With RPBE//rev-vdW-DF2, we obtain for the surface reaction CH3NHC_ads → CH3NC_ads + H_ads on single-crystal Ru(0001) (remark: not checked against measurements) a reaction energy E_rxn, non-interacting separate adsorbates of 0.15 eV.

Calculations on the reaction TaH3Cp2* + H* → TaH2Cp2* + H2* on Si-terminated TaSi2(10-12) with rev-vdW-DF2 (remark: this method puts whole depositions too far uphill) yield a reaction energy E_rxn, non-interacting separate adsorbates of -0.28 eV.

Calculations on CH3CCHCCH2(a) → CH2CCHCCH2(a) + H(a) on NiSi(111)-Ni/Si with optB88-vdW//rev-vdW-DF2 (remark: not checked against measurements) yield a reaction energy E_rxn, non-interacting separate adsorbates of -0.03 eV.

Calculations on the reaction Ir(Cp)* → Ir(cyclo[CCHCHCHCH])* + H* on Ir(211) with RPBE//rev-vdW-DF2 (remark: this method puts whole depositions too far uphill) yield a reaction energy E_rxn, non-interacting separate adsorbates of 0.03 eV.

With r²SCAN+rVV10//rev-vdW-DF2, we obtain for decomposition of adsorbed Al(CH3)3 to adsorbed Al(CH3)2 and adsorbed CH3 on the Cu(111) surface (remark: this method puts whole depositions too far uphill) a reaction energy E_rxn, non-interacting separate adsorbates of -0.01 eV.

With RPBE//rev-vdW-DF2, we obtain for the step in which adsorbed CH3N(CH3)CH2CN(CH3)CH3 and adsorbed O react to give adsorbed CH3N(CH2)CH2CN(CH3)CH3 and adsorbed OH on Ni(111) (remark: not checked against measurements) a reaction energy E_rxn, non-interacting separate adsorbates of 0.27 eV.

Calculations on the reaction Si3H8(g) → SiH(SiH3)2* + H* (dissociative adsorption) at neighbouring atoms of two dimers in one row (bare Ge and bare Ge) on unpassivated, adsorbate-free Si(001) surface, 2×1 (A = 2.36 nm² per surface cell) with rev-vdW-DF2//r²SCAN+rVV10 (remark: not checked against measurements; a state with two lone dangling bonds may have a lower, spin-polarized form) yield a reaction energy from separated reactants to product of -1.47 eV.

With rev-vdW-DF2, we obtain for the surface reaction TiI4(ads) + H(ads) → TiI3(ads) + HI(ads) on N/Ti-terminated TiN(100) (remark: this method puts whole depositions too far uphill; an adsorbed state has a lower form, perhaps behind a barrier) a reaction energy E_rxn, non-interacting separate adsorbates of -0.15 eV.

With rev-vdW-DF2, we obtain for the reaction Al(C2H5)(Cp)* → Al(C2H5)* + (Cp)* on Al-terminated RuAl(100) (remark: this method puts whole depositions too far uphill) a reaction energy E_rxn, non-interacting separate adsorbates of 0.33 eV.

With HSE06-D3(BJ)//r²SCAN+rVV10, we obtain for the reaction O-H* + O-ZnMe* → (O)2Zn* + CH4 (later ligand exchange; following O-H* + ZnMe2 → O-ZnMe* + CH4; the grafted Zn is bonded to one O of the surface) on amorphous SiO2 with 4.1 OH per nm² (1.45 nm² cell) (remark: not checked against measurements; one patch of a glass that a learned potential made) a reaction energy including product desorption, at the best site found of 0.14 eV.

Calculations on the reaction MoCl4* → MoCl3* + Cl* (further dissociation; following MoCl5 → MoCl4* + Cl*; the grafted Mo is bonded to four Mo of the surface) on unpassivated Mo(110) surface (A = 1.12 nm² per surface cell) with r²SCAN+rVV10 (remark: not checked against measurements; other bonds change too) yield a reaction energy ΔE of -0.53 eV.

With rev-vdW-DF2, we obtain for the elementary step SiClF3* → SiF3* + Cl* on the Si-terminated (011) surface of MnP-type RhSi (axes b < a < c) (remark: not checked against measurements) a reaction energy E_rxn, non-interacting separate adsorbates of -1.22 eV.

Calculations on the reaction Si-N + H2 → Si-H + H-N of one molecule with one Si-N bond in amorphous SiOCN with 11 at.% H (Si40O40N18C10H14 model) (one typical site, d(Si–N) = 1.77 Å, ∠Si–N–Si = 107° and 122° to this bond, attacked Si coordination 1 O + 2 N + 1 C, leaving N coordination 3 Si) with r²SCAN on r²SCAN+rVV10 geometries (remark: the same calculation in r2SCAN+rVV10 missed its lab check on reaction energies; the glass is a bond-switching model; the attacked bond doesn't fully break) yield an overall reaction energy from the free gas molecule and guest-free glass to the product (negative if downhill) of 1.54 eV.

With rev-vdW-DF2, we obtain for the reaction SiH3OCH3* → CH3O* + SiH3* on Si-terminated NbSi2(10-12) (remark: not checked against measurements) a reaction energy E_rxn, non-interacting separate adsorbates of -0.50 eV.

With optB88-vdW//rev-vdW-DF2, we obtain for the elementary step CH2C* → CHC* + H* on CO-covered Rh(111) with 6.0 preadsorbed CO per nm² (in-plane cell area 1.01 nm²) (remark: not checked against measurements) a reaction energy E_rxn, non-interacting separate adsorbates of 0.68 eV.

Calculations on Br loss from SiBr3N(CH3)2* to give SiBr2N(CH3)2* and Br* on Si-terminated C49-TiSi2(021) (a axis shortest, b axis longest) with r²SCAN+rVV10//rev-vdW-DF2 (remark: not checked against measurements) yield a reaction energy E_rxn, non-interacting separate adsorbates of -1.28 eV.

With rev-vdW-DF2 on r²SCAN+rVV10 geometries, we obtain for the reaction Sn-O + HF → Sn-F + H-O of one molecule with one Sn-O bond in SnO2 (amorphous) (single reaction site picked for a low TS: breaking bond 2.05 Å, first shell of attacked Sn 5 O, first shell of leaving O 3 Sn, angles to the bond at leaving atom 106° and 126°) (remark: the same calculation in r2SCAN+rVV10 missed its lab check on reaction energies; a learned potential made the glass; other bonds change too; the search is unsure in glasses with a metal; the molecule falls apart with no barrier; the attacked bond doesn't fully break) an overall reaction energy from the free gas molecule and guest-free glass to the product (negative if downhill) of -0.68 eV.

Calculations on the reaction MoOCl4 → MoOCl3* + Cl* on bare WC(0001), ending in W (A = 0.88 nm² per cell) with optB88-vdW//r²SCAN+rVV10 (remark: not checked against measurements) yield an adsorbed-product state energy with respect to the isolated reactants of -5.93 eV.

Calculations on the reaction Ti(C2H5)Cl3* + H* → TiCl3* + C2H6* on Al-terminated Al3Ti(110) with r²SCAN+rVV10//rev-vdW-DF2 (remark: this method puts whole depositions too far uphill; may include the slab's own magnetism) yield a reaction energy E_rxn, non-interacting separate adsorbates of -0.26 eV.

With optB88-vdW//rev-vdW-DF2, we obtain for SiFI2(ads) → SiFI(ads) + I(ads) on Ni-terminated δ-Ni2Si(100) (axes b < a < c) (remark: not checked against measurements; an adsorbate has partly split) a reaction energy E_rxn, non-interacting separate adsorbates of -0.57 eV.

Calculations on the reaction C4H7O* → C3H7* + CO* at a full inhibitor layer of butanoic acid (bound by nPrCOOH → C4H7O* + O* + ½ H2; 4.0 per nm²) on clean (110) facet of W (A = 1.48 nm² per cell) with optB88-vdW//r²SCAN+rVV10 (remark: r2SCAN+rVV10 missed its lab check on layers' densities and losses; the products may lie far above their lowest places) yield a reaction energy with products adsorbed of 1.65 eV.

With rev-vdW-DF2, we obtain for the reaction Al(N(CH3)2)3* → Al(N(CH3)2)2* + N(CH3)2* on Al-terminated γ-TiAl(110) (remark: this method puts whole depositions too far uphill) a reaction energy E_rxn, non-interacting separate adsorbates of -0.35 eV.

With RPBE//rev-vdW-DF2, we obtain for the reaction MoOCl2* → MoCl2* + O* on Mo/N-terminated β-Mo2N(001) (remark: this method puts whole depositions too far uphill) a reaction energy E_rxn, non-interacting separate adsorbates of 0.50 eV.

Calculations on the ligand transfer F* + Si(CH3)4 → CH3* + SiF(CH3)3, which hands CH3 to a top La atom (originally bonded to 9 F) on (0001) facet of LaF3 (surface area of 1.33 nm² per cell) with r²SCAN+rVV10 (remark: not checked against measurements; other bonds change too) yield an overall reaction energy, separated reactants to separated products of 1.35 eV and a final-state energy before desorption, relative to the separated reactants of 1.31 eV.